First-principles data

Calculations on MoSnW (space group No. 139) (at 1.5 GPa) with PBEsol (remark: without LO-TO splitting) yield an ω$_{max}$(Γ) of 255 1/cm. With HSE06, we obtain for Cu$_2$GeNi$_3$ (space group No. 65) (remark: without LO-TO splitting) an ω$_{max}$(Γ) of 268 1/cm. Calculations on ordered AlAs$_{0.25}$Sb$_{0.75}$ (space group No. 115) with PET-MAD-S 1.6 (machine-learned potential) yield an elastic modulus C$_{44}$ of 41.37 GPa, a Poisson's ratio (Hill) of 0.260, an empirically predicted hardness H$_V$ of 4.680 GPa, a polycrystalline longitudinal sound velocity of 4.836 km s⁻¹, a v$_t$ (polycrystal) of 2.752 km s⁻¹ and a Debye temperature (elastic) of 300.6 K. Calculations on InGaAl3N5 (space group Imm2) with PBEsol yield a computed E$_g$ of 1.96 eV. With r2SCAN, we obtain for Hg3ZnSTe3 (space group R3m) (-1.2% biaxial strain in the (11-20) plane) (remark: without LO-TO splitting) an ω$_{max}$(Γ) of 274 1/cm. With evGW@r²SCAN, we obtain for Mg2Hg2Se3Te (space group P3m1) a computed E$_g$ of 0.85 eV. Calculations on In$_3$Ni$_3$Rh$_3$ScY$_2$ (space group No. 44) with r2SCAN (remark: without LO-TO splitting) yield an ω$_{max}$(Γ) of 236 1/cm. With r2SCAN, we obtain for BiMgNaO$_4$ (space group No. 82) (at 20 GPa) a computed E$_g$ of 0.75 eV. With PBEsol, we obtain for AlAsIn$_4$P$_4$ (space group No. 44) (remark: without LO-TO splitting) an ω$_{max}$(Γ) of 399 1/cm. Calculations on LaO$_3$Y (space group No. 164) (at 7.5 GPa) with revM06 yield a computed E$_g$ of 7.26 eV. Calculations on RuTa$_2$ (space group No. 164) with PET-MAD-S 1.6 (machine-learned potential) yield a V/N of 16.3 Å³/atom. Calculations on ZnGePAs (space group R3m) (at 1 GPa) with r2SCAN yield a V/N of 21.1 Å³/atom. Calculations on ScPdNiIn (space group F-43m) with r2SCAN (remark: without LO-TO splitting) yield an ω$_{max}$(Γ) of 226 1/cm. With MS-PBEl, we obtain for Al$_3$CoCuNi (space group No. 156) (+1.6% biaxial strain in the (11-20) plane) an average DOS within approximately ±0.2 eV of the Fermi level of 0.408 states/eV per atom. Calculations on B$_2$GaP$_3$ (space group No. 156) (+1.6% biaxial strain in the (0001) plane, other dimensions held) with PET-MAD-S 1.6 (machine-learned potential) yield a strain energy of 6.636 meV/atom and an average in-plane stress (tensile positive) of 4.503 GPa. Calculations on O$_5$Ra$_4$Sr (space group No. 87) with r2SCAN (remark: doubtful) yield an electron effective mass m* of 0.52 m_0.